Calculated properties

With DFT-r2SCAN, we obtain for La2VRh3As4 [P-4m2] a K0 of 128 GPa.

Calculations on GdInCl6 [C2] with r2SCAN+rVV10 yield an average volume per atom of 28.4 Å³ per atom.

With DFT-r2SCAN, we obtain for orthorhombic Ta₃Ti₃Ge₄ [Amm2] a number of electrons in occupied 3d states per Ti atom of 3.0, a centre of gravity of the occupied Ti 3d states with respect to the Fermi energy of -1.96 eV, a number of electrons in occupied 5d states per Ta atom of 4.1, a centre of gravity of the occupied Ta 5d states with respect to the Fermi energy of -2.33 eV, a number of electrons in occupied 4s states per Ge atom of 1.3 and a centre of gravity of the occupied Ge 4s states with respect to the Fermi energy of -9.80 eV.

With DFT-r2SCAN, we obtain for Ti4VN4 [I4/m] a magnetic moment on the titanium atom of -0.05 Bohr magnetons and a magnetic moment on the vanadium atom of 1.22 Bohr magnetons.

Calculations on triclinic TiK₂RbCl₆ [P1] with r2SCAN+U+rVV10 yield a NV (300 K) of 7.9e+20 cm⁻³, a splitting between the top valence band and the next same-spin band of 1.76 eV and a magnitude of the VBM offset between spin channels of 1.80 eV.

Calculations on tetragonal Al₃ZnRh₄ [I4/mmm] with DFT-r2SCAN yield a Fermi-level density of states of 0.18 per eV per atom.

Calculations on Ti2GaN [R3m] with DFT-r2SCAN yield an absorptive part ε2 of the interband dielectric function averaged from 800 to 2500 nm of 28.

Calculations on cubic YbTlFr₂F₆ [Fm3̄m] with DFT-r2SCAN yield a main component Vzz of the EFG tensor at Fr of 0.43 ×10²¹ V/m², a Fr-site field-gradient asymmetry parameter of 0.00, a main component Vzz of the EFG tensor at Tl of -0.64 ×10²¹ V/m², a Tl-site field-gradient asymmetry parameter of 0.00, a main component Vzz of the EFG tensor at F of 1.73 ×10²¹ V/m² and a F-site field-gradient asymmetry parameter of 0.12.

Calculations on orthorhombic PdRb₂Br₂Cl₂ [Cmmm] with r2SCAN+rVV10 yield a number of electrons in occupied 4p states per Rb atom of 6.0, a normalized first moment of the occupied Rb 4p projected density of states about the VBM of -9.40 eV, a number of electrons in occupied 4d states per Pd atom of 8.8, a normalized first moment of the occupied Pd 4d projected density of states about the VBM of -1.50 eV, a number of electrons in occupied 4p states per Br atom of 5.5 and a normalized first moment of the occupied Br 4p projected density of states about the VBM of -1.73 eV.

With r2SCAN+rVV10 shifted to the HSE06 gap, we obtain for monoclinic ScAgKCl₅ [C2/c] a n (λ = 589 nm, E at 34° to c) of 1.79, a refractive index n at 50° from [100] (λ = 589 nm) of 1.84 and a refractive index n along [010] at λ = 589 nm of 1.85.

Calculations on monoclinic Bi₂PtPd₆ [C2/m] with DFT-r2SCAN yield a number of electrons in occupied 4d states per Pd atom of 9.4, a centre of gravity of the occupied Pd 4d states with respect to the Fermi energy of -2.54 eV, a number of electrons in occupied 5d states per Pt atom of 9.2, a centre of gravity of the occupied Pt 5d states with respect to the Fermi energy of -2.54 eV, a number of electrons in occupied 6s states per Bi atom of 1.7 and a centre of gravity of the occupied Bi 6s states with respect to the Fermi energy of -11.13 eV.

With DFT-HSE06, we obtain for monoclinic SnCu₃P₇ [P2₁/m] a theoretical minimum direct band gap of 1.23 eV, a theoretical band gap including spin-orbit coupling of 1.14 eV and a theoretical minimum vertical band gap in the presence of SOC of 1.23 eV.